When tetragonal WSi2(101)/cubic Ni3Si(111) is calculated with r2SCAN+rVV10, the work of separation per unit area is 3.92 J/m^2, the smallest cross-interface atomic separation is 2.14 angstrom and the ΔΦ (film relative to the substrate) is 0.01 eV.
We ran r2SCAN+rVV10 on Cr(110)/1L-GaS and found that its unrelaxed work of adhesion is 1.531 J/m^2, its interface distance d is 2.119 angstrom, its contact work function is 5.069 eV and its change in vacuum level upon adsorption of the 2D material is -0.649 eV.
When Pt(001) on ZnO(11−20) (wurtzite structure) is calculated with r2SCAN+rVV10, the interface spacing is 2.07 angstrom.
We ran r2SCAN+rVV10 on Pt3Sn(111) on WO3(001) (monoclinic tungsten trioxide structure) and found that its interface spacing is 2.06 angstrom.